First-principles data

pristine Cu(100) against a methylated amorphous SiO$_2$ model of SiOCH bearing 2.8 Si-CH$_3$ and 1.4 OH groups per nm², initial uptake of bis(ethylcyclopentadienyl)ruthenium with no inhibitor, at 10 Pa precursor | transition-state theory on rev-vdW-DF2//r2SCAN+rVV10 (no better than guessing on published processes) (remark: this method missed its lab check on sticking probabilities; first steps on ideal surfaces, not a film's selectivity; one patch of a glass that a learned potential made; the slab may have a lower form; this approach missed its lab check on selectivity; uptake on Cu(100) may be too high; uptake on SiOCH may be too high) | log10 of the uptake rate on Cu(100) over that on SiOCH (250 °C): 11.5 | log10 of the uptake rate on Cu(100) over that on SiOCH (350 °C): 9.0